Calculated properties

DFT-r2SCAN gives trigonal Zr6N [No. 162] an energy of formation of -0.6 eV per atom. RPA@r2SCAN gives LaPdCuZn [R3m] an energy of formation of -0.5 eV per atom. optPBE-vdW gives LaFe2Ge [P63/mmc] an energy of formation of -0.3 eV per atom. r2SCAN+rVV10 gives trigonal InAsSSe2 [No. 156] an energy of formation of -0.4 eV per atom. MACE-MPA-0 (machine-learned potential) gives Zr5Zn [P4/mmm] an energy of formation of -0.1 eV per atom. MACE-MPA-0 (machine-learned potential) predicts that Ba2Zn3 [R-3m] has an energy of formation of -0.1 eV per atom. WC gives monoclinic CdAg2SiSe3Te [No. 8] (remark: doubtful: it includes the strain energy of another functional's geometry) an energy of formation of -0.2 eV per atom. PBEsol+D3(BJ) predicts that rhombohedral SeS2 [No. 166] has an energy of formation of 0.1 eV per atom. SCAN+rVV10 predicts that hexagonal Ti3Se4 [No. 176] (remark: doubtful: it includes the strain energy of another functional's geometry) has an energy of formation of -1.3 eV per atom. DFT-r2SCAN predicts that hexagonal Ag6CuSb2 [No. 189] has an energy of formation of 0.2 eV per atom. DFT (LDA) gives InGaTe2 [P3m1] an energy of formation of -0.3 eV per atom. DFT (LDA) gives HfTiNbGe [P4mm] an energy of formation of -0.4 eV per atom. SevenNet-0 (machine-learned potential) predicts that orthorhombic Al2In3AsSb4 [No. 44] has an energy of formation of -0.2 eV per atom. LAK gives HfTaGe [P4/nmm] (remark: doubtful: it includes the strain energy of another functional's geometry) an energy of formation of -0.5 eV per atom. PET-OMat-S (machine-learned potential) predicts that MoNb2AlC3 [R3m] has an energy of formation of -0.2 eV per atom. DFT-r2SCAN predicts that monoclinic RbKCs2Se6 [No. 8] has an energy of formation of -1.0 eV per atom. DFT (LDA) predicts that K2CuAuBr6 [I4/mmm] has an energy of formation of -1.1 eV per atom. DFT-HSE06 predicts that Mo2W2S5Te3 [P3m1] (remark: doubtful: it includes the strain energy of another functional's geometry) has an energy of formation of -0.6 eV per atom. SCAN+rVV10 gives trigonal MgTlSbBr6 [No. 163] an energy of formation of -1.2 eV per atom. DFT-r2SCAN gives tetragonal Rh3Hf2 [No. 139] an energy of formation of -0.9 eV per atom. DFT-PBEsol predicts that tetragonal AuPdSi4 [No. 123] has an energy of formation of 0.0 eV per atom. optB86b-vdW gives TaTi2Cr4Mo [Pmmm] (remark: doubtful: it includes the strain energy of another functional's geometry) an energy of formation of 0.1 eV per atom. r2SCAN+rVV10 predicts that TiSnSSe3 [Cm] has an energy of formation of -0.9 eV per atom. DFT-PBEsol gives La2SSe2 [C2/m] an energy of formation of -2.0 eV per atom. PET-OMat-S (machine-learned potential) gives Hf2FeCo6 [C2/m] an energy of formation of -0.3 eV per atom. r2SCAN+rVV10 gives triclinic C2H7N3S2 [No. 2] an energy of formation of 0.0 eV per atom. DFT-PBEsol predicts that tetragonal BiAg2Pd5 [No. 139] has an energy of formation of -0.2 eV per atom. DFT-PBEsol gives tetragonal Al11Ti5 [No. 99] an energy of formation of -0.4 eV per atom. rev-vdW-DF2 gives monoclinic VTe3 [No. 11] an energy of formation of -0.2 eV per atom. r2SCAN-L gives trigonal TiSnS3Te [No. 156] (remark: doubtful: it includes the strain energy of another functional's geometry) an energy of formation of -0.8 eV per atom. PET-OMat-S (machine-learned potential) gives tetragonal MnRuLaSi2 [No. 119] an energy of formation of -0.7 eV per atom. rev-vdW-DF2 predicts that triclinic Ga2Ta2O2BrCl7 [No. 1] has an energy of formation of -1.6 eV per atom.